First-principles data

La3Pd2Au3 in Cmcm by DFT (r2SCAN) => mean La Bader volume 22.2 Å³, mean Pd Bader volume 22.3 Å³, mean Au Bader volume 27.2 Å³
Ba2Sr3Ca5 in C2/c by DFT (r2SCAN) => formation energy from the elements 0.03 eV atom⁻¹
Sr₂IrPtGa₄ in Amm2 by DFT (r2SCAN) => B0 65 GPa
ZrVGa₂ in Pnma by DFT (r2SCAN) => total magnetic moment per atom 0.00 μB/atom
Tl₃PaGe₂Te₆ in C2/m by r2SCAN+rVV10 => centre of gravity of the occupied Te 5p states with respect to the top of the valence band -2.19 eV
SrLaCu₂AmO₆ in I4mm by DFT (r2SCAN) => dNN(Cu–O) 1.92 Å, dNN(La–O) 2.22 Å, dNN(Am–O) 2.42 Å, dNN(Sr–O) 2.44 Å
NiSbP in P2₁/c by DFT (r2SCAN) => atomic volume 17.3 A^3/atom
GeV₄Se₈ in I4̄m2 by DFT (r2SCAN) => μ0M 0.32 T, spin polarisation at the Fermi level 84 %